Relaxed structures from a DFT study of vanadium (V, which isn't a vacancy) on Ti's site in SrTiO3 (I4/mcm)

They can include metastable forms, forms that only their symmetry keeps from distorting, and reference structures, such as a clean host or a free molecule. Many lattices were held, and may come from another functional. Learned potentials proposed many of the starting structures, and made any amorphous part.

A supercell with the defect (78 O, 26 Sr, 25 Ti and 1 V atoms, charge +1), relaxed in r2SCAN:
130
Lattice="11.0356 -5.5178 0 8.2767 8.2767 3.913 -2.7588 2.759 11.7386" pbc="T T T"
O 8.31 -2.69 1.931
O 5.544 -0.064 1.929
O 11.06 -0.057 1.932
O 2.815 2.852 1.94
Sr 11.029 -2.757 1.95
Sr 2.764 -0.002 1.956
Sr 8.284 0 1.966
Sr 5.524 2.767 1.964
O 9.652 -4.174 3.847
O 15.245 1.279 3.835
O 1.374 1.436 3.831
O 4.144 1.373 3.841
O 6.891 1.441 3.832
O 9.654 1.359 3.845
O 12.436 1.414 3.834
O 6.873 6.909 3.831
O 9.646 6.86 3.844
Ti 8.28 -2.76 3.923
O 4.213 -1.405 3.939
O 9.747 -1.419 3.935
O 6.981 -1.319 3.931
O 12.522 -1.314 3.931
Ti 5.522 0.001 3.927
Ti 11.041 0.002 3.924
Ti 2.72 2.721 3.916
Ti 8.276 2.766 3.935
Ti 13.765 2.803 3.924
Ti 19.295 2.761 3.925
O 9.728 4.109 3.933
O 15.263 4.071 3.933
O 4.29 4.161 3.928
O 6.948 4.226 3.92
O 12.498 4.175 3.934
Ti 11.016 5.543 3.921
V 5.477 5.512 3.97
O 8.305 -2.818 5.846
O 5.556 0.077 5.843
O 11.071 0.076 5.844
O 2.807 2.719 5.827
O 8.298 2.712 5.837
O 13.848 2.676 5.831
O 5.571 5.591 5.752
O 11.078 5.592 5.839
O 8.298 8.207 5.843
Sr 11.032 -2.759 5.88
Sr 2.768 -0.008 5.879
Sr 8.285 0.003 5.876
Sr 13.771 0.005 5.889
Sr 5.525 2.743 5.88
Sr 11.035 2.764 5.88
Sr 16.556 2.775 5.876
Sr 8.282 5.517 5.867
Sr 13.802 5.53 5.882
O 6.884 4.116 7.726
O 12.416 4.104 7.741
O 4.142 4.192 7.707
O 9.649 4.189 7.749
Ti 8.277 -2.757 7.837
O 6.891 -1.412 7.757
O 9.649 -1.335 7.754
Ti 5.521 -0.003 7.837
Ti 11.036 -0.001 7.837
O 6.966 1.35 7.847
O 12.487 1.347 7.849
O 1.453 1.35 7.829
O 4.208 1.426 7.844
O 9.724 1.432 7.841
O 15.261 1.419 7.815
Ti 2.76 2.756 7.834
Ti 8.278 2.76 7.845
Ti 13.798 2.759 7.843
O 1.373 4.111 7.754
O 15.169 4.187 7.752
Ti 11.037 5.518 7.835
O 6.966 6.852 7.827
O 9.735 6.951 7.842
Ti 8.257 8.251 7.838
Ti 5.512 5.503 7.895
O 2.807 2.843 9.747
O 5.539 5.447 9.746
O 8.313 8.337 9.749
O 8.313 -2.691 9.763
O 5.545 -0.061 9.757
O 11.059 -0.058 9.762
Sr 2.765 0.009 9.772
Sr 8.281 0.002 9.787
Sr 5.524 2.745 9.795
Sr 0.001 2.767 9.783
O 8.299 2.841 9.753
Sr 11.046 2.76 9.789
O 13.84 2.82 9.755
Sr 2.75 5.524 9.798
Sr 8.296 5.516 9.798
O 11.069 5.454 9.757
Sr 13.803 5.517 9.79
Sr 5.516 8.288 9.799
O 6.892 6.936 11.65
Ti 5.513 0.005 11.746
Ti 11.034 0.001 11.75
O 4.12 1.329 11.667
O 9.646 1.347 11.67
O 1.371 1.422 11.65
O 6.887 1.418 11.664
O 12.411 1.422 11.668
O 4.133 6.859 11.67
O 9.655 6.861 11.681
O 12.408 6.94 11.661
O 9.722 -1.416 11.779
O 6.965 -1.345 11.759
Ti 2.757 2.763 11.753
Ti 8.279 2.762 11.755
Ti 13.798 2.757 11.772
O 4.214 4.098 11.764
O 9.727 4.102 11.762
O 15.245 4.102 11.767
O 1.447 4.18 11.757
O 6.967 4.187 11.759
O 12.491 4.177 11.758
Ti 5.519 5.518 11.782
Ti 11.043 5.517 11.75
Ti 8.271 8.274 11.752
O 6.971 9.7 11.756
O 13.833 2.698 13.694
Sr 11.038 2.764 13.689
Sr 8.281 5.521 13.697
Sr 13.806 5.51 13.702
O 5.553 5.599 13.671
O 11.095 5.566 13.678
O 8.311 8.215 13.667
Sr 5.5 8.288 13.713
